## bare tungsten(110), inhibitor layer of thiophene (bound by thiophene → C4H4S*), 1.48 nm² cell, 0.7 molecules per nm²
r2SCAN+rVV10 results
mean length of the C-W bonds to the surface: 2.28 Å
mean length of the S-W bonds to the surface: 2.62 Å
mean Bader charge of a molecule's largest adsorbed fragment: -1.66 e
change in the cell's dipole moment from the uninhibited surface (positive if its positive end points outward): 0.39 e Å